Simulation summary

Task: estimate the DD-PBE0 on HSE06 geometries result for a vacancy–H defect pair (V_In–H_i) in bixbyite In2O3 (charge -1, spin 1/2, on the In site with 6 O at a mean 2.19 Å, about C1 symmetry, nucleus: In with 6 O at 2.13 to 2.25 Å, 2.25 Å from the atom with the most spin) (remark: this charge is never the stable one; the isotropic part lacks core polarization).
Answer: isotropic ¹¹⁵In hyperfine coupling a -65.8 MHz and axial ¹¹⁵In hyperfine coupling b (A∥ = a + 2b) -2.39 MHz